DFT results

Calculations on rhombohedral Sc₄PdNi₂Zn (R3̄m) with PBEsol yield an enthalpy of formation of -0.55 eV atom⁻¹.

Calculations on orthorhombic PdPt₅NiSn (Pmmm) with r²SCAN yield an enthalpy of formation of -0.19 eV atom⁻¹.

With HSE06, we obtain for BaPdZn2 (R3m) (remark: doubtful: it includes the strain energy of another functional's geometry) an enthalpy of formation of -0.50 eV atom⁻¹.

Calculations on monoclinic CuIn₂Sn₂ (C2/c) with PBEsol yield an enthalpy of formation of -0.02 eV atom⁻¹.

Calculations on orthorhombic Ag₂HgSiSe₄ (Pmn2₁) with PET-MAD-S 1.6 (machine-learned potential) yield an enthalpy of formation of -0.32 eV atom⁻¹.

Calculations on orthorhombic CuGeO₃ with MACE-MPA-0 (machine-learned potential) (remark: doubtful: it includes the strain energy of another functional's geometry) yield an enthalpy of formation of -1.31 eV atom⁻¹.

With vdW-DF2, we obtain for La3Pt2NiZnSn2 (Amm2) (remark: doubtful: it includes the strain energy of another functional's geometry) an enthalpy of formation of -0.82 eV atom⁻¹.

Calculations on orthorhombic Y₂CuTe (Cmcm) with PBEsol yield an enthalpy of formation of -0.79 eV atom⁻¹.

With MACE-MPA-0 (machine-learned potential), we obtain for tetragonal MgSeO₄ (I4̄) an enthalpy of formation of -1.55 eV atom⁻¹. Measurements on MgSeO4 (phase not stated) find a formation enthalpy of -968.51 kJ/mol (298 K).

With r2SCAN-L, we obtain for rhombohedral SrPdGa₂ (R3̄m) (remark: doubtful: it includes the strain energy of another functional's geometry) an enthalpy of formation of -0.58 eV atom⁻¹.

Calculations on rhombohedral V₃W₃Ge₂ (R32) with PBEsol yield an enthalpy of formation of -0.25 eV atom⁻¹.

With r²SCAN, we obtain for orthorhombic Ca₂CdAsBi (Cmc2₁) an enthalpy of formation of -0.96 eV atom⁻¹.

With optPBE-vdW, we obtain for monoclinic CoNi₃B₄ (Cm) an enthalpy of formation of -0.24 eV atom⁻¹.

With LDA, we obtain for ScCoC2 (P4/nmm) (remark: doubtful: it includes the strain energy of another functional's geometry) an enthalpy of formation of -0.47 eV atom⁻¹.

With PBEsol, we obtain for orthorhombic Co₆Al₅Ge (Cmmm) an enthalpy of formation of -0.55 eV atom⁻¹.

With HSE06, we obtain for tetragonal Sc₂RuBi (P4/mmm) (remark: doubtful: it includes the strain energy of another functional's geometry) an enthalpy of formation of -0.69 eV atom⁻¹.